Relaxed structures from a DFT study of interstitial H near the interface of Si3N4 on Si(111)

They can include metastable forms and reference structures, such as a clean host or a free molecule. Learned potentials proposed many of the starting structures, and made any amorphous part.

A periodic cell (H26N83Si172, charge -1), relaxed in r2SCAN:
281
Lattice="11.5491 0 0 0 13.3358 0 -0.9832 0.6514 26.3475" pbc="T T T"
Si 1.605 3.403 0.501
Si 7.426 6.51 0.459
Si 11.133 6.686 0.465
Si 3.601 6.912 0.568
Si 11.24 0.323 0.712
Si 1.789 10.186 0.658
Si 5.686 10.214 0.719
Si 3.485 0.195 0.773
Si 5.296 3.605 0.757
Si 9.318 10.244 0.938
Si 9.337 3.394 1.035
Si 7.511 0.181 1.155
Si 1.631 5.693 1.194
Si 11.314 9.004 1.25
Si 7.472 8.859 1.393
Si 3.685 9.094 1.448
Si 5.441 5.775 1.549
Si 1.574 12.4 1.497
Si 5.47 12.418 1.541
Si 3.481 2.392 1.58
Si 7.263 2.469 1.638
Si 9.319 5.676 1.609
Si 11.324 2.414 1.726
Si 9.455 12.427 1.81
Si 1.666 5.697 3.672
Si 11.324 9.019 3.714
Si 7.448 8.989 3.795
Si 3.635 9.055 3.81
Si 3.555 2.392 3.921
Si 9.35 5.723 3.94
Si 5.51 5.76 3.904
Si 1.629 12.398 3.866
Si 5.487 12.416 3.883
Si 7.389 2.417 3.967
Si 11.303 2.382 4.032
Si 9.431 12.392 4.089
Si 1.689 7.911 4.537
Si 3.562 4.625 4.638
Si 9.397 7.959 4.626
Si 3.572 11.274 4.607
Si 7.421 11.254 4.604
Si 5.481 1.289 4.721
Si 7.416 4.63 4.721
Si 11.313 4.632 4.657
Si 5.522 7.965 4.685
Si 11.334 11.21 4.695
Si 1.668 1.259 4.753
Si 9.333 1.304 4.765
Si 1.691 7.914 6.929
Si -0.258 4.612 7.02
Si 3.585 4.605 7.023
Si 9.377 7.948 6.987
Si 5.513 7.961 7.034
Si -0.234 11.27 7.032
Si 3.591 11.275 6.952
Si 7.411 11.28 6.978
Si 1.676 1.272 7.096
Si 5.508 1.287 7.067
Si 9.338 1.283 7.109
Si 7.44 4.621 7.06
Si 1.69 10.145 7.724
Si 9.349 10.178 7.721
Si -0.239 6.831 7.758
Si 3.599 6.814 7.803
Si 7.434 6.846 7.795
Si 5.495 10.189 7.805
Si 3.606 13.467 7.804
Si 1.65 3.514 7.851
Si 5.527 3.514 7.863
Si 9.357 3.502 7.869
Si -0.264 13.512 7.852
Si 7.402 13.489 7.874
Si 1.689 10.177 10.046
Si 9.347 10.178 10.043
Si -0.236 6.82 10.103
Si 7.414 6.83 10.14
Si 3.628 13.456 10.134
Si 1.641 3.519 10.224
Si 5.566 3.51 10.246
Si 9.345 3.478 10.242
Si 3.621 6.787 10.169
Si 5.494 10.186 10.167
Si -0.258 13.547 10.22
Si 7.397 13.481 10.266
Si -0.255 9.077 10.722
Si 3.605 2.356 10.821
Si 3.556 9.023 10.846
Si 7.441 9.063 10.848
Si 9.354 5.739 10.87
Si 1.69 12.39 10.884
Si 9.369 12.364 10.893
Si 1.676 5.756 11.006
Si -0.282 2.44 11.121
Si 5.544 5.726 11.102
Si 5.47 12.356 11.119
Si 7.444 2.348 11.164
Si -0.28 9.083 13.01
Si 3.599 2.347 13.111
Si 9.352 5.808 13.186
Si 3.472 9.046 13.159
Si 7.393 9.079 13.166
Si 9.38 12.345 13.214
Si 1.669 12.449 13.219
Si 1.764 5.811 13.391
Si 5.584 5.738 13.54
Si 7.468 2.307 13.636
Si -0.3 2.572 13.553
Si 5.399 12.311 13.555
Si 9.362 8.048 13.882
Si -0.201 11.253 13.899
Si 1.66 1.364 14.025
Si 5.427 8.089 14.012
Si 7.45 11.244 14.027
Si 3.631 4.483 14.056
Si 1.523 8.063 14.085
Si -0.258 5.034 14.202
Si 3.383 11.121 14.186
Si 9.536 1.068 14.299
Si 5.311 1.208 14.315
Si 7.621 4.666 14.321
H 7.634 11.031 15.495
N 9.675 8.222 15.599
N 5.371 8.676 15.641
N 0.15 11.222 15.636
N 1.951 1.454 15.732
N 3.509 3.885 15.654
H 7.048 2.177 15.758
N -0.554 5.871 15.814
N 1.031 8.428 15.807
N 2.996 10.451 15.824
N 9.853 13.574 15.851
N 4.772 1.219 16.035
N 8.059 4.844 16.014
H 9.345 9.102 15.985
H 6.098 8.294 16.244
Si 3.349 2.248 16.285
Si -0.431 7.613 16.326
Si 1.326 10.104 16.337
H 1.551 0.766 16.374
Si 9.689 5.013 16.613
Si 4.294 9.566 16.645
H -0.371 3.161 16.654
Si -0.575 12.4 16.672
N 7.112 2.281 16.769
N 10.19 3.366 16.762
Si 7.05 3.977 17.228
Si 3.995 4.421 17.244
N 7.038 12.997 17.231
Si 8.759 13.336 17.182
Si 5.943 1.141 17.349
N 5.597 4.703 17.441
H 3.209 7.625 17.526
H 8.187 7.844 17.541
H 3.518 12.42 17.593
H 1.944 5.423 17.659
N 5.208 10.566 17.688
N 9.674 11.899 17.664
N 0.658 13.051 17.744
N 3.642 8.504 17.805
N 3.302 2.888 17.851
N 2.887 5.536 18.015
N 0.988 10.397 18.036
Si 6.606 11.496 18.028
N 9.577 5.788 18.147
N 10.834 8.147 18.058
H 0.361 0.575 18.202
Si 9.552 2.727 18.22
N 9.332 1.049 18.402
Si 9.271 7.409 18.414
N 7.849 10.352 18.527
N 3.222 12.16 18.528
N 8.087 3.627 18.616
Si 1.557 11.929 18.731
H 10.07 5.324 18.903
N 5.153 1.406 18.971
H 0.151 3.426 19.07
Si 0.081 9.332 19.056
Si 9.24 11.21 19.139
Si 4.457 11.158 19.21
N -0.705 2.967 19.342
Si 4.42 8.373 19.316
Si 3.795 2.541 19.412
N 6.115 8.119 19.376
H 7.303 1.045 19.538
N 5.901 12.063 19.475
Si 3.042 5.564 19.731
Si 7.342 9.248 19.683
Si 8.668 0.673 19.929
N 8.464 7.756 19.999
N 10.336 10.154 20.013
H 2.314 0.942 20.102
N 3.688 7.108 20.147
N 4.037 4.159 20.23
Si 7.683 4.178 20.155
Si 5.574 13.574 20.171
N 6.51 5.418 20.285
N 4.116 9.807 20.285
N 8.597 12.332 20.305
N 1.177 9 20.371
N 2.64 1.833 20.459
N 1.489 6.11 20.517
Si 6.798 7.004 20.476
N 1.516 11.967 20.464
Si 2.186 7.673 20.838
H 9.07 7.843 20.823
Si 10.28 3.213 20.904
N 9.147 4.535 20.923
N 9.128 1.842 21.124
N 6.691 3.22 21.22
Si 5.436 4.407 21.246
N 7.209 9.935 21.219
N 4.39 12.872 21.271
Si 1.357 10.494 21.388
N 6.559 0.644 21.572
N 0.037 4.006 21.734
Si 7.738 11.558 21.712
Si 2.772 12.52 21.687
Si 10.199 10.116 21.795
H 2.18 3.654 21.864
Si 0.564 5.588 21.851
Si 7.579 1.973 21.969
N 6.524 7.357 22.148
Si 3.753 9.633 22.06
Si 2.245 2.216 22.186
N 2.714 8.227 22.392
N 2.726 10.922 22.378
Si 9.415 5.032 22.509
N 10.63 6.282 22.466
N 0.137 10.444 22.526
Si 6.609 8.977 22.554
N 9.119 11.2 22.607
Si 5.493 13.117 22.586
N 9.583 8.735 22.776
N 2.458 13.745 22.757
N 5.186 4.983 22.907
N 6.543 11.877 23.014
N 5.078 9.542 23.075
N 0.708 2.037 23.177
H 2.454 5.356 23.151
N 8.041 5.506 23.332
N 1.57 5.85 23.273
N 3.517 2.637 23.413
Si 6.452 6.114 23.396
Si 0.069 3.576 23.46
N 9.922 3.671 23.492
Si 10.444 7.496 23.646
N 7.813 1.906 23.663
Si 1.927 7.504 23.774
Si 8.897 9.962 23.807
Si 3.325 1.055 24.046
Si 4.489 3.839 24.098
N 0.398 8.212 24.139
N 7.287 9.537 24.096
Si 5.942 10.651 24.079
N 5.002 13.845 24.062
Si 0.189 9.952 24.182
Si 6.377 1.506 24.582
Si 9.115 2.68 24.612
Si 0.636 1.77 24.863
H 3.872 7.917 24.944
N 10.173 10.205 24.918
N 5.698 2.987 24.979
Si 8.344 5.696 25.005
H 2.035 11.197 24.966
N 9.67 6.875 25.135
N 0.629 3.534 25.179
N 6.726 6.464 25.165
N 2.931 7.603 25.168
H 4.946 12.253 25.208
N 10.368 1.489 25.345
H 6.442 3.614 25.286
N 1.144 10.827 25.272
H 10.151 11.142 25.302
N 2.157 0.984 25.395
H 3.429 5.583 25.354
N 5.055 11.248 25.385
N 3.94 4.714 25.452
N 8.499 4.041 25.638
H 7.686 13.292 25.623
N 7.128 0.761 25.881
H 8.131 11.288 25.851

A periodic cell (H26N83Si172, charge -1), relaxed in r2SCAN:
281
Lattice="11.5491 0 0 0 13.3358 0 -0.9832 0.6514 26.3475" pbc="T T T"
Si 7.385 6.574 0.439
Si 1.577 3.265 0.519
Si 11.13 6.711 0.472
Si 3.582 6.939 0.57
Si 1.776 10.254 0.644
Si 5.253 3.618 0.693
Si 5.682 10.218 0.7
Si 3.594 0.186 0.769
Si 11.023 0.411 0.775
Si 9.316 10.26 0.924
Si 9.284 3.473 1.027
Si 7.465 0.18 1.109
Si 1.621 5.636 1.129
Si 11.321 9.032 1.256
Si 7.467 8.885 1.389
Si 3.659 9.13 1.441
Si 1.514 12.509 1.385
Si 5.42 5.783 1.518
Si 3.495 2.375 1.587
Si 7.235 2.482 1.616
Si 9.281 5.737 1.605
Si 5.486 12.39 1.596
Si 11.255 2.466 1.762
Si 9.369 12.421 1.854
Si 1.656 5.695 3.636
Si 11.321 9.043 3.71
Si 7.44 9.004 3.796
Si 3.628 9.08 3.802
Si 1.626 12.435 3.78
Si 3.553 2.402 3.924
Si 7.374 2.434 3.949
Si 5.499 5.766 3.881
Si 9.334 5.757 3.937
Si 5.486 12.416 3.923
Si 11.287 2.423 4.056
Si 9.39 12.403 4.117
Si 1.685 7.916 4.512
Si 3.552 4.638 4.623
Si 9.393 7.985 4.628
Si 3.543 11.3 4.598
Si 7.407 11.255 4.647
Si 1.655 1.272 4.732
Si 5.478 1.302 4.723
Si 7.406 4.646 4.709
Si 11.3 4.667 4.661
Si 5.512 7.974 4.668
Si 11.336 11.248 4.657
Si 9.317 1.325 4.763
Si 1.69 7.922 6.913
Si 3.579 11.291 6.943
Si 3.58 4.616 7.01
Si 11.286 4.638 7.022
Si 5.508 7.97 7.022
Si 9.375 7.965 6.988
Si -0.231 11.29 7.002
Si 7.401 11.283 7.005
Si 1.671 1.284 7.078
Si 5.506 1.3 7.067
Si 9.328 1.299 7.105
Si 7.436 4.635 7.051
Si 1.683 10.155 7.708
Si 9.356 10.196 7.715
Si 1.646 3.525 7.838
Si 3.596 6.822 7.794
Si -0.239 6.85 7.762
Si 7.431 6.859 7.788
Si 5.48 10.196 7.803
Si -0.268 13.526 7.838
Si 3.6 13.482 7.798
Si 5.524 3.528 7.856
Si 9.352 3.518 7.864
Si 7.398 13.501 7.878
Si 1.689 10.185 10.031
Si 9.356 10.19 10.035
Si -0.231 6.831 10.106
Si 7.417 6.84 10.135
Si 3.63 13.469 10.129
Si 1.644 3.527 10.213
Si 5.568 3.519 10.241
Si 9.345 3.49 10.238
Si 3.626 6.792 10.162
Si 5.49 10.193 10.163
Si -0.256 13.556 10.208
Si 7.399 13.492 10.268
Si -0.25 9.087 10.716
Si 3.609 2.367 10.823
Si 3.554 9.028 10.833
Si 7.446 9.075 10.833
Si 9.356 5.75 10.87
Si 1.692 12.399 10.871
Si 9.372 12.374 10.887
Si 1.683 5.761 11.002
Si -0.278 2.449 11.11
Si 5.55 5.73 11.1
Si 5.471 12.366 11.114
Si 7.447 2.359 11.165
Si -0.268 9.085 13
Si 3.61 2.356 13.117
Si 3.482 9.046 13.143
Si 9.36 5.813 13.188
Si 7.404 9.084 13.151
Si 9.389 12.346 13.208
Si 1.679 12.452 13.206
Si 1.78 5.808 13.39
Si -0.288 2.575 13.543
Si 5.6 5.733 13.543
Si 7.479 2.314 13.64
Si 5.407 12.32 13.551
Si 9.372 8.054 13.873
Si -0.189 11.254 13.885
Si 1.672 1.366 14.018
Si 5.439 8.084 13.988
Si 7.456 11.246 14.021
Si 3.646 4.483 14.078
Si 1.536 8.062 14.07
Si -0.246 5.037 14.195
Si 3.395 11.122 14.169
Si 9.55 1.07 14.29
Si 5.325 1.218 14.32
Si 7.642 4.666 14.342
H 7.638 11.03 15.49
N 9.69 8.228 15.589
N 5.383 8.665 15.618
N 0.167 11.221 15.622
N 1.96 1.452 15.727
N 3.528 3.885 15.681
H 7.122 2.161 15.784
N -0.536 5.871 15.812
N 1.046 8.426 15.793
N 3.01 10.447 15.806
N 9.877 13.593 15.849
N 4.787 1.236 16.047
N 8.096 4.825 16.04
H 9.369 9.113 15.975
H 6.119 8.296 16.217
Si 3.349 2.244 16.297
Si -0.416 7.614 16.31
Si 1.342 10.1 16.319
H 1.547 0.773 16.372
H -0.304 3.159 16.646
Si 9.729 5.006 16.633
Si 4.31 9.556 16.618
Si -0.56 12.4 16.651
N 7.16 2.263 16.797
N 10.272 3.378 16.827
N 7.067 13.01 17.222
Si 8.79 13.363 17.186
Si 5.958 1.149 17.349
Si 7.102 3.953 17.262
Si 4.018 4.4 17.274
N 5.626 4.633 17.493
H 3.209 7.629 17.504
H 8.208 7.816 17.524
N 5.24 10.556 17.648
N 9.692 11.905 17.645
H 3.537 12.403 17.55
H 1.97 5.396 17.672
N 0.675 13.05 17.726
N 3.657 8.499 17.784
N 3.266 2.869 17.875
N 2.907 5.514 18.043
N 10.856 8.146 18.041
N 1.013 10.389 18.018
Si 6.639 11.49 17.987
H 0.326 0.543 18.203
N 9.618 5.79 18.165
Si 9.644 2.722 18.273
N 9.408 1.044 18.424
Si 9.296 7.412 18.405
N 7.877 10.344 18.495
N 3.246 12.143 18.487
N 8.174 3.621 18.638
Si 1.582 11.924 18.702
H 10.176 5.369 18.901
N 5.143 1.425 18.98
Si 0.108 9.325 19.037
H 0.183 3.499 19.147
Si 9.267 11.203 19.115
Si 4.485 11.146 19.162
N 6.13 8.106 19.34
Si 4.432 8.361 19.295
Si 3.771 2.545 19.435
N -0.607 2.929 19.42
N 5.924 12.057 19.427
H 7.352 1.062 19.471
Si 7.351 9.246 19.649
Si 3.056 5.549 19.759
Si 8.696 0.667 19.935
H 1.706 1.559 19.903
N 8.483 7.768 19.983
N 10.368 10.149 19.989
N 3.691 7.104 20.136
Si 5.621 13.571 20.117
Si 7.781 4.179 20.176
N 4.059 4.145 20.26
N 6.596 5.415 20.281
N 4.149 9.803 20.253
N 8.621 12.321 20.28
N 1.198 8.975 20.354
N 1.539 11.956 20.433
N 2.45 1.968 20.462
Si 6.826 7.013 20.453
N 1.526 6.047 20.604
H 9.078 7.877 20.813
Si 2.194 7.648 20.855
Si 10.365 3.166 20.991
N 9.257 4.51 20.98
N 9.162 1.822 21.152
N 6.737 3.219 21.181
Si 5.495 4.408 21.215
N 7.221 9.932 21.184
N 4.419 12.911 21.208
Si 1.387 10.477 21.365
N 6.633 0.618 21.497
Si 2.82 12.49 21.606
Si 7.778 11.54 21.684
Si 10.24 10.096 21.77
N 0.267 3.853 21.877
Si 7.585 1.975 21.962
Si 0.655 5.509 21.99
Si 3.788 9.628 22.033
N 6.503 7.376 22.109
Si 2.102 1.944 22.18
N 2.766 10.919 22.329
N 2.745 8.238 22.383
Si 6.619 8.989 22.529
N 0.174 10.434 22.507
Si 5.561 13.103 22.497
Si 9.42 5.03 22.577
N -0.841 6.194 22.556
N 9.154 11.17 22.572
N 9.627 8.703 22.739
N 2.518 13.672 22.744
N 5.189 4.994 22.863
N 6.574 11.864 22.966
N 5.097 9.557 23.066
N 0.658 1.816 23.179
N 3.373 2.713 23.168
H 2.602 5.463 23.181
N 8.039 5.579 23.319
N 1.685 5.872 23.349
Si 6.429 6.153 23.37
N 9.887 3.636 23.53
N 7.685 2.027 23.646
Si -0.007 3.322 23.577
Si 10.485 7.488 23.653
Si 1.978 7.542 23.791
Si 8.929 9.936 23.775
Si 3.466 1.098 23.938
N 5.056 13.905 23.884
Si 4.381 3.867 23.997
N 0.432 8.218 24.134
N 7.315 9.541 24.061
Si 5.971 10.667 24.064
Si 0.215 9.959 24.174
Si 6.323 1.52 24.556
Si 8.912 2.786 24.686
Si 0.949 1.481 24.861
N 5.504 2.95 24.927
N 10.193 10.199 24.89
Si 8.283 5.828 25.004
H 3.91 8.005 24.985
H 2.069 11.188 24.968
N 6.666 6.576 25.114
N 9.646 6.952 25.133
N 0.594 3.208 25.234
N 2.967 7.682 25.182
H 6.181 3.614 25.307
H 3.359 5.605 25.306
N 1.164 10.839 25.258
H 10.146 11.137 25.271
H 5.115 12.291 25.278
H 0.139 13.691 25.306
N 2.569 1.05 25.374
N 3.838 4.715 25.377
N 5.074 11.275 25.362
N 9.597 1.576 25.586
N 8.364 4.207 25.63
H 7.959 13.91 25.696
H 8.149 11.305 25.842
N 6.937 13.943 25.81

A periodic cell (H26N83Si172, charge -1), relaxed in r2SCAN:
281
Lattice="11.5491 0 0 0 13.3358 0 -0.9832 0.6514 26.3475" pbc="T T T"
Si 1.606 3.385 0.484
Si 7.428 6.503 0.456
Si 11.141 6.67 0.481
Si 3.623 6.931 0.557
Si 1.78 10.179 0.64
Si 11.205 0.311 0.722
Si 5.265 3.601 0.693
Si 5.691 10.208 0.71
Si 3.48 0.182 0.76
Si 9.317 10.235 0.914
Si 9.334 3.388 1.011
Si 7.485 0.188 1.128
Si 1.651 5.686 1.173
Si 11.312 8.995 1.231
Si 7.474 8.85 1.385
Si 3.682 9.105 1.445
Si 5.441 5.76 1.526
Si 1.561 12.393 1.48
Si 5.46 12.408 1.537
Si 3.479 2.378 1.563
Si 7.249 2.477 1.608
Si 9.318 5.664 1.608
Si 11.318 2.409 1.714
Si 9.421 12.417 1.792
Si 1.674 5.69 3.659
Si 11.323 9.015 3.7
Si 7.45 8.981 3.785
Si 3.633 9.054 3.804
Si 3.555 2.387 3.908
Si 7.383 2.418 3.943
Si 5.511 5.746 3.886
Si 9.351 5.716 3.938
Si 1.625 12.394 3.853
Si 5.483 12.412 3.878
Si 11.303 2.381 4.021
Si 9.421 12.39 4.072
Si 1.688 7.907 4.526
Si 3.565 4.618 4.631
Si 11.318 4.629 4.65
Si 9.4 7.954 4.62
Si 7.417 11.248 4.596
Si 3.568 11.272 4.602
Si 1.668 1.254 4.741
Si 5.481 1.286 4.71
Si 9.328 1.302 4.747
Si 7.415 4.624 4.715
Si 5.522 7.956 4.669
Si 11.327 11.207 4.678
Si 1.693 7.907 6.921
Si 3.59 11.273 6.947
Si -0.254 4.606 7.015
Si 3.588 4.597 7.017
Si 9.379 7.94 6.981
Si 5.514 7.954 7.02
Si -0.235 11.267 7.017
Si 7.411 11.275 6.971
Si 1.677 1.267 7.086
Si 5.51 1.284 7.058
Si 9.337 1.279 7.094
Si 7.441 4.614 7.056
Si 1.689 10.141 7.713
Si 9.351 10.173 7.711
Si 1.654 3.506 7.848
Si -0.235 6.825 7.755
Si 3.602 6.808 7.794
Si 7.434 6.841 7.788
Si 5.495 10.182 7.795
Si -0.264 13.508 7.84
Si 3.608 13.464 7.8
Si 5.529 3.507 7.863
Si 9.358 3.495 7.864
Si 7.404 13.485 7.867
Si 1.691 10.173 10.036
Si 9.351 10.172 10.032
Si -0.23 6.812 10.101
Si 7.416 6.825 10.134
Si 3.63 13.454 10.133
Si 1.647 3.51 10.224
Si 5.569 3.501 10.248
Si 9.347 3.47 10.241
Si 3.627 6.78 10.162
Si 5.496 10.183 10.159
Si -0.256 13.542 10.211
Si 7.4 13.477 10.261
Si -0.251 9.071 10.712
Si 3.611 2.35 10.834
Si 3.558 9.018 10.836
Si 7.444 9.059 10.838
Si 9.355 5.733 10.863
Si 1.691 12.386 10.88
Si 9.371 12.358 10.885
Si 1.685 5.749 11.004
Si -0.278 2.433 11.119
Si 5.547 5.718 11.101
Si 5.473 12.353 11.117
Si 7.447 2.341 11.172
Si -0.272 9.075 12.999
Si 3.609 2.337 13.129
Si 3.478 9.04 13.149
Si 9.352 5.802 13.178
Si 7.398 9.075 13.155
Si 9.383 12.335 13.207
Si 1.67 12.445 13.217
Si 1.781 5.801 13.39
Si 5.59 5.728 13.543
Si -0.296 2.565 13.552
Si 5.403 12.307 13.558
Si 7.474 2.295 13.653
Si 9.367 8.045 13.868
Si -0.199 11.244 13.896
Si 1.665 1.36 14.032
Si 5.434 8.082 14.002
Si 7.453 11.238 14.025
Si 3.642 4.469 14.079
Si 1.531 8.056 14.077
Si -0.251 5.036 14.184
Si 3.387 11.116 14.175
Si 9.543 1.052 14.301
Si 5.316 1.198 14.346
Si 7.628 4.657 14.328
H 7.641 11.032 15.494
N 9.682 8.228 15.58
N 5.382 8.675 15.625
N 0.147 11.208 15.632
N 1.952 1.449 15.74
N 3.529 3.869 15.681
H 7.039 2.19 15.794
N -0.544 5.881 15.785
N 1.04 8.425 15.794
N 3.003 10.45 15.81
N 9.859 13.554 15.846
N 8.072 4.84 16.02
H 9.339 9.099 15.973
N 4.774 1.212 16.073
H 6.114 8.304 16.23
Si 3.345 2.233 16.314
Si -0.428 7.619 16.315
Si 1.335 10.098 16.329
H 1.536 0.767 16.383
H -0.32 3.191 16.619
Si 9.709 5.03 16.598
Si 4.31 9.57 16.63
Si -0.578 12.377 16.68
N 7.113 2.291 16.805
N 10.249 3.399 16.774
Si 8.785 13.352 17.196
Si 7.08 3.98 17.259
Si 4.013 4.404 17.27
N 7.063 13.024 17.258
Si 5.949 1.151 17.388
N 5.612 4.674 17.494
H 3.213 7.641 17.508
H 8.189 7.852 17.519
H 3.521 12.45 17.591
H 1.962 5.403 17.675
N 5.234 10.574 17.657
N 9.684 11.92 17.707
N 0.667 13.051 17.729
N 3.652 8.514 17.79
N 3.273 2.872 17.887
N 2.906 5.523 18.026
N 10.84 8.151 18.037
N 0.994 10.395 18.023
Si 6.631 11.507 18.035
N 9.607 5.811 18.122
H 0.314 0.548 18.197
Si 9.63 2.766 18.233
N 9.404 1.094 18.377
Si 9.265 7.426 18.404
N 3.224 12.155 18.515
N 8.161 3.654 18.624
N 7.862 10.388 18.562
Si 1.561 11.924 18.717
H 10.178 5.395 18.85
N 5.133 1.427 19.032
Si 0.083 9.328 19.04
H 0.207 3.498 19.084
Si 4.472 11.153 19.169
Si 9.242 11.238 19.209
N 6.139 8.11 19.323
Si 4.456 8.375 19.292
N -0.61 2.978 19.369
N 5.883 12.09 19.443
H 7.372 1.094 19.548
Si 3.768 2.555 19.455
Si 3.073 5.573 19.737
Si 7.332 9.285 19.73
Si 8.755 0.731 19.904
H 1.752 1.478 19.933
N 8.482 7.736 19.983
N 10.351 10.127 20.013
N 3.714 7.115 20.13
Si 7.785 4.213 20.166
Si 5.577 13.562 20.186
N 4.053 4.156 20.271
N 6.591 5.436 20.298
N 1.195 8.984 20.341
N 4.128 9.814 20.254
N 1.504 11.956 20.45
N 8.748 12.427 20.373
N 2.45 1.97 20.485
N 1.529 6.098 20.535
Si 6.815 7.045 20.482
Si 2.218 7.683 20.825
H 9.085 7.833 20.805
Si 10.383 3.215 20.945
N 9.282 4.574 20.928
N 9.18 1.901 21.11
N 6.765 3.243 21.198
Si 5.501 4.42 21.217
N 7.236 9.869 21.239
N 4.397 12.893 21.301
Si 1.354 10.466 21.374
N 6.568 0.655 21.569
Si 2.774 12.487 21.634
N 0.348 3.888 21.779
Si 10.198 9.995 21.78
Si 0.701 5.549 21.917
Si 7.612 1.982 21.95
Si 3.791 9.665 22.033
Si 8.127 12.201 22.09
Si 2.045 1.965 22.196
N 6.467 7.353 22.162
N 2.723 10.92 22.349
N 2.762 8.254 22.369
Si 9.423 5.044 22.531
Si 6.611 9.006 22.507
N 0.149 10.34 22.514
N -0.791 6.15 22.573
N 9.179 11.031 22.637
Si 5.516 13.114 22.603
H 8.696 13.396 22.704
N 2.411 13.679 22.749
N 9.628 8.591 22.774
N 5.178 4.97 22.875
H 2.687 5.518 23.034
N 5.097 9.627 23.06
N 6.635 11.98 23.147
N 0.57 1.899 23.189
N 3.295 2.705 23.244
N 8.049 5.524 23.324
N 1.759 5.869 23.27
N 9.936 3.632 23.424
Si 6.44 6.122 23.384
Si 0.074 3.506 23.483
N 7.755 2.009 23.659
Si 10.521 7.423 23.683
Si 2.018 7.534 23.767
Si 8.904 9.814 23.792
N 4.939 0.596 24.008
Si 3.278 1.081 24.012
Si 4.357 3.86 24.002
N 7.287 9.487 24.108
Si 6.01 10.673 24.082
N 0.462 8.159 24.167
Si 0.194 9.894 24.178
Si 6.326 1.557 24.552
Si 9.089 2.694 24.587
Si 0.563 1.696 24.894
N 5.546 2.994 24.915
N 10.175 10.07 24.934
H 2.017 11.184 24.944
Si 8.34 5.703 25.005
H 3.944 7.99 24.973
N 0.622 3.478 25.158
H 6.235 3.679 25.225
N 6.719 6.443 25.165
N 9.688 6.847 25.155
N 3 7.668 25.17
H 4.962 12.253 25.228
N 10.32 1.47 25.348
H 3.317 5.57 25.321
N 1.122 10.823 25.253
H 10.116 11.025 25.272
N 2.143 0.983 25.374
N 3.834 4.702 25.392
N 5.089 11.253 25.393
N 8.519 4.046 25.613
H 7.624 13.325 25.561
N 7.07 0.79 25.843
H 8.148 11.284 25.829
